Computed values

* O-site N with added H close to the a-HfO2/a-InGaZn4O7 interface, at a depth of 0.5 Å in amorphous InGaZn4O7 from interface 1: HISS (remark: one site in one model; the passivant doesn't stay bonded at the defect; a nearby site is lower; a lower state of another sort isn't counted; includes a wider rearrangement of the stack; its depth differs with its charge; the same calculation in HSE06 missed its lab check) +6/+4 trap level above the valence band edge of amorphous InGaZn4O7 1.88 eV